{"compound": "Sc-doped, O-deficient Pca2_1 ZrO2 with Sc on 6.25% of cation sites and O vacancies on 1.56% (charge-compensating) plus 1.56% (uncompensated) of the O sites", "system": "fully relaxed, one Zr30Sc2O62 SQS, lowest unconstrained polarization switching pathway found for 32 f.u.", "method": "r2SCAN+rVV10", "remark": "not checked against measurements; a path that begins at a vacancy wasn't tried", "switching barrier E_b [meV per formula unit]": 34.7}
{"compound": "Pca2_1 HfO2:Ta with 12.5% Ta and 3.12% charge-compensating vacancies, both on the cation sublattice", "system": "no applied stress, one quasirandom Hf27Ta4O64 supercell, single-domain homogeneous reversal, Pbcm-mediated, O crossing from one side of the cation planes to the other", "method": "r2SCAN+rVV10", "remark": "not checked against measurements", "switching barrier E_b [meV per formula unit]": 162.3, "relative energy of the reversed state (initial state = 0, dopants not redistributed) [meV per formula unit]": -2.9, "half the switched polarization along c [μC/cm2]": 67.8}
{"compound": "La,F-codoped polar orthorhombic Hf0.5Zr0.5O2 (Pca2₁) with La on 6.25% of cation sites and F on 3.12% of anion sites", "system": "cell relaxed to zero stress, single Hf15Zr15La2O62F2 SQS, all units switched together via the tetragonal structure", "method": "r2SCAN+rVV10", "remark": "not checked against measurements", "switching barrier E_b [meV per formula unit]": 51.3, "relative energy of the reversed state (initial state = 0, dopants not redistributed) [meV per formula unit]": 13.8, "half the switched polarization along c [μC/cm2]": 48.2}
{"compound": "wurtzite AlN", "system": "(0001) film at -3% biaxial strain, uniform polarization reversal through the layered hexagonal structure", "method": "HSE06 on r2SCAN+rVV10 geometries", "remark": "not checked against measurements", "switching barrier E_b [meV per formula unit]": 700.5}
{"compound": "Y-doped, O-deficient Pca2_1 ZrO2 with Y on 6.25% of cation sites and O vacancies on 1.56% (charge-compensating) plus 1.56% (uncompensated) of the O sites", "system": "cell relaxed to zero stress, single Zr30Y2O62 SQS, all units switched together via the tetragonal structure", "method": "HSE06 on r2SCAN+rVV10 geometries", "remark": "not checked against measurements", "switching barrier E_b [meV per formula unit]": 36.5}
{"compound": "polar orthorhombic (Pca21) ZrO2 with Cd on 3.12% of the cation sites and compensating vacancies on 1.56% of the O sites", "system": "no applied stress, one quasirandom Zr31CdO63 supercell, single-domain homogeneous reversal, Pbcm-mediated, O crossing from one side of the cation planes to the other", "method": "DFT (LDA)", "remark": "not checked against measurements", "switching barrier E_b [meV per formula unit]": 131.4, "relative energy of the reversed state (initial state = 0, dopants not redistributed) [meV per formula unit]": 0.0, "half the switched polarization along c [μC/cm2]": 64.7}
{"compound": "Mg/Ti co-substituted wurtzite GaN with cation-site fractions of 25% Mg and 25% Ti", "system": "zero stress, single Ga24Mg12Ti12N48 SQS, homogeneous polarization switching via the nonpolar h-BN-like phase", "method": "DFT-r2SCAN", "remark": "not checked against measurements", "switching barrier E_b [meV per formula unit]": 157.5, "relative energy of the reversed state (initial state = 0, dopants not redistributed) [meV per formula unit]": 16.6, "half the switched polarization along c [μC/cm2]": 118.6}
{"compound": "wurtzite AlN with Mg on 8.33% of the cation sites and Zr on 8.33% of the cation sites", "system": "stress-free, one quasi-random Al40Mg4Zr4N48 cell, lowest unconstrained path found for polarization reversal in 48 formula units", "method": "DFT-PBEsol", "remark": "not checked against measurements", "switching barrier E_b [meV per formula unit]": 79.2}
{"compound": "wurtzite-type AlN with gadolinium substituted on 16.7% of the cation sites", "system": "(0001) film with ε_xx = ε_yy = +3% in the film plane, one Al40Gd8N48 SQS supercell, all dipoles reversed together via the layered hexagonal structure", "method": "DFT-r2SCAN", "remark": "not checked against measurements", "switching barrier E_b [meV per formula unit]": 262.3, "relative energy of the reversed state (initial state = 0, dopants not redistributed) [meV per formula unit]": 3.6}
{"compound": "wurtzite AlN with La on 8.33% of the cation sites", "system": "(0001) film at -2% biaxial strain, one quasi-random Al44La4N48 cell, lowest unconstrained path found for polarization reversal in 48 formula units", "method": "DFT-r2SCAN", "remark": "not checked against measurements", "switching barrier E_b [meV per formula unit]": 53.4}
{"compound": "polar orthorhombic HfO2 with Ce substituting for 6.25% of the cations", "system": "biaxially strained (0%) (111) film, single Hf30Ce2O64 SQS, coherent polarization reversal by exchange of the polar and nonpolar spacer layers", "method": "DFT-PBEsol", "remark": "not checked against measurements; another path to the same state is lower", "switching barrier E_b [meV per formula unit]": 79.7}
{"compound": "polar orthorhombic (Pca21) ZrO2 with Gd on 6.25% of the cation sites and compensating vacancies on 1.56% of the O sites", "system": "(001) epitaxial film, biaxial strain of -2%, alloy modelled by one Zr30Gd2O63 SQS, spatially uniform switching by oxygen transit through the metal planes, via Pbcm", "method": "r2SCAN+rVV10", "remark": "not checked against measurements", "switching barrier E_b [meV per formula unit]": 140.3, "relative energy of the reversed state (initial state = 0, dopants not redistributed) [meV per formula unit]": 18.0, "half the switched polarization along c [μC/cm2]": 68.2}